TS for gas-phase activation of PH3 by Ru(C6H6) via oxidative addition to form RuH(C6H6)(PH2), singlet path; ωB97X-D3(BJ); P-H distance (breaking bond) 1.46 Å; P-H Mayer bond order (breaking bond) 0.84; Ru-P distance (forming bond) 2.14 Å; Ru-P Mayer bond order (forming bond) 1.15; Ru-H distance (forming bond) 2.24 Å; Ru-H Mayer bond order (forming bond) 0.14